Calculated properties

Q: What does rev-vdW-DF2 give for a cluster of 3 Rh atoms on the 2×1-reconstructed Si(100) surface with one F adsorbed on each dimer atom (lowest-energy motif found, surface reactions not excluded) (remark: the same calculation in r2SCAN+rVV10 missed its lab check; an atom lies within the surface; may include a change of the surface itself; it reacts with the surface, and a lower structure may well be missing)?
A: The binding energy per atom against isolated adatoms (positive if bound) is 0.40 eV.

Q: What does r²SCAN+rVV10 give for manganese cluster (n = 3) on a bare TiN(100) substrate (lowest-energy structure found, unreacted with the surface) (remark: this method missed its lab check; its magnetic state differs between methods)?
A: The binding energy per atom against isolated adatoms (positive if bound) is 0.60 eV, the energy to detach one atom as an isolated adatom is 0.93 eV and the binding energy per atom against free atoms (positive if bound) is 2.21 eV.

Q: What does r²SCAN+rVV10 give for W_n (n = 5) on a fluorinated α-Al2O3(0001) slab with 15.3 bridging F per nm² (lowest-energy structure found, unreacted with the surface) (remark: this method missed its lab check; rests on an intact structure that is metastable against reacting with the surface; the program warned about an electronic state)?
A: The binding energy per atom against isolated adatoms (positive if bound) is 3.83 eV, the energy to detach one atom as an isolated adatom is 5.89 eV, the energy per atom relative to the bulk metal is 4.36 eV, the binding energy per atom against free atoms (positive if bound) is 3.99 eV and the energy to split into adsorbed clusters of 3 and 2 atoms is 7.27 eV.